{"formula": "NbGe₂", "sg": "I4/mmm, No. 139", "case": "(001) in-plane biaxial strain of -1.5%", "xc": "MACE-MPA-0 (machine-learned potential)", "energy relative to the unstrained structure [meV per atom]": 6.840, "mean biaxial stress (tension positive) [GPa]": -4.514}
{"formula": "Mg₄ZnCdO₆", "sg": "C2, No. 5", "case": "uniaxial ε_[010] = +2%, ε_⊥ = 0", "xc": "HSE", "mean NN distance [Å]": 2.092, "shortest Cd–neighbor distance in the first coordination shell [Å]": 2.272, "longest Cd bond length in the first coordination shell [Å]": 2.300}
{"formula": "RbPrCdSe3", "sg": "Cmcm", "xc": "MACE-MPA-0 (machine-learned potential)", "formation enthalpy [eV/atom]": -1.36}
{"formula": "ordered In₀.₂Ga₀.₆Al₀.₂Sb", "sg": "Cm, No. 8", "xc": "PET-MAD-S 1.6 (machine-learned potential)", "remark": "without LO-TO splitting", "highest Γ-point phonon frequency [cm^-1]": 316}
{"formula": "ordered Ba₀.₅Sr₀.₅Al₂Ge₂", "sg": "Cmmm, No. 65", "case": "applied [100]–[001] shear of +1.5%", "xc": "GGA-PBEsol", "mean density of states in a window of roughly ±0.2 eV centred on E_F [states/eV per atom]": 0.212, "σ_shear [GPa]": 0.231}
{"formula": "Mg2ScNi9", "sg": "R-3m", "case": "+1% biaxial strain in the (0001) plane", "xc": "r²SCAN", "out-of-plane strain normal to (0001) [%]": -0.632}
{"formula": "fcc Pt", "xc": "EAM (force field)", "longitudinal wave velocity of the polycrystalline aggregate [km/s]": 4.111, "isotropic aggregate V_S [km/s]": 1.700, "Debye temperature Θ_D from the average sound velocity [K]": 231.8, "experiment": "longitudinal speed of sound 3.96 km/s (polycrystal, 293 K), transverse speed of sound 1.67 km/s (polycrystal, 293 K), Debye temperature 225 K (fcc, 298 K)"}
{"formula": "C₄H₄GaI₃N₂", "sg": "P-1, No. 2", "case": "(001) in-plane biaxial strain of +1.6%", "xc": "LDA", "theoretical min. direct gap [eV]": 2.136}
{"formula": "Hf2Ir2Co2ZnIn", "sg": "P-4m2", "xc": "r²SCAN", "mean density of states in a window of roughly ±0.2 eV centred on E_F [states/eV per atom]": 0.318, "spin polarization near E_F [%]": 40.68, "largest local spin magnetic moment μ_spin [μB]": 1.199}
{"formula": "H₃Te₂", "sg": "P1, No. 1", "xc": "rev-vdW-DF2", "lowest zone-center optical phonon frequency (negative if imaginary) [cm^-1]": 34.19}
{"formula": "Ta₃RhFe₂Al₃", "sg": "P-62m, No. 189", "case": "using the Hf₃RhFe₂Al₃ cell parameters", "xc": "optB86b-vdW", "net magnetic moment μ [Bohr magnetons per atom]": 0.07}
{"formula": "CH₇In₃O", "sg": "P-1, No. 2", "xc": "rVV10", "density [g/cm³]": 3.264, "mean NN distance [Å]": 1.661, "length of lattice vector a [Å]": 5.592, "cell length b [Å]": 8.130, "cell parameter along the c axis [Å]": 9.350, "mean distance between the In site and its first-shell neighbors [Å]": 1.805}